Crystal, System, Functional, Remark, Result
"free-standing Hf0.5Zr0.5O2 slab (parent phase: non-polar orthorhombic Pbcn, orientation: (001), cation layers: 6)", "indices based on a 5.0 × 5.7 × 5.2 Å unit cell, layered Hf/Zr ordering, 1 adsorbed H2O per face, 28 Å² surface cell", HSE06 on r²SCAN+rVV10 geometries, not checked against measurements, energy relative to the bulk monoclinic (P21/c) phase and free H2O at 0 K 277.5 meV per cation; energy of the crystal that it was cut from relative to the bulk monoclinic (P21/c) phase 84.5 meV per cation
"substrate-free HfO2 film 5 cation layers thick, cut parallel to the (211) plane of the antipolar Pbca crystal", "Miller indices referred to a 10.0 × 5.2 × 5.0 Å cell, 4 H2O adsorbed per 89 Å² surface cell on each side", r²SCAN on r²SCAN+rVV10 geometries, not checked against measurements, energy relative to the bulk monoclinic (P21/c) phase and free H2O at 0 K 146.9 meV per cation; energy of the crystal that it was cut from relative to the bulk monoclinic (P21/c) phase 44.1 meV per cation
"slab model of the monoclinic ZrO2 (001) surface (P21/c, free-standing, 8 cation layers)", each surface carrying 2 added H2O per 27 Å², one-shot HSE06 on r²SCAN+rVV10 orbitals and geometries, not checked against measurements, energy relative to the bulk monoclinic (P21/c) phase and free H2O at 0 K 5.2 meV per cation